GaCoZr (P-62m, no. 189) by vdW-DF-cx => density of electronic states g(E) within roughly 0.2 eV on either side of the Fermi level 0.698 states/eV per atom
magnesium sulfate (F-43m, no. 216) by HSE06+BSE => E_b (lowest direct exciton) 1.978 eV, reflectance at 589 nm 3.199 %, index of refraction at 589 nm 1.436 [expt.: MgSO4 (orthorhombic, Cmcm): refractive index = 1.56 (at 589 nm, single value)]
Mo4Cr (I4/m), (110) surface, 14.6 Å film by HSE06 => calculated VBM–CBM gap 0.00 eV
SnRbCsI6 (F-43m, no. 216) by PBEsol => calculated max. energy gap near E_F 1.875 eV, calculated energy of the lowest unoccupied state relative to the highest occupied state 0.000 eV
AlSr2O3H (I4mm, no. 107), neutral Al vacancy (V(Al)), periodic cell with 35 atoms by PBEsol => total spin magnetic moment of the cell 2.955 μ_B, max. atomic spin moment m_s 0.325 μ_B
Mn2PbI6 (C2/m, no. 12), 2D form, 2 monolayers by r²SCAN+rVV10 => max. atomic spin moment m_s 4.648 μ_B
AuPt2Fe (P4/mmm, no. 123), (110) surface, 3.9 Å slab by r²SCAN+SOC => workfunction 5.27 eV
TiTa2Sr3O9 (P-3m1, no. 164) by MACE-MPA-0 (machine-learned potential) => single-crystal elastic constant C44 97.36 GPa, Voigt-Reuss-Hill Poisson ratio ν_VRH 0.294
AlNb4C3 MAX phase, Al-site Mg (Mg(Al)), x_Mg = 25% by vdW-DF3-opt2 => density of electronic states g(E) within roughly 0.4 eV on either side of the Fermi level 0.321 states/eV per atom
Zn3HgS3Te (P3m1, no. 156), (11-20) surface, 10.0 Å slab by EV93 => calculated E_g^dir 1.405 eV
TiIrCoAl (P4mm), Ni substituting for Ir, 1 in 8 by PET-OMat-S (machine-learned potential) => substitution energy 0.83 eV
BiO2 (C2/c), (001) surface, 11.9 Å film by PBEsol+D3(BJ) (remark: doubtful: it includes the strain energy of another functional's geometry) => surface formation energy 1.49 J m⁻²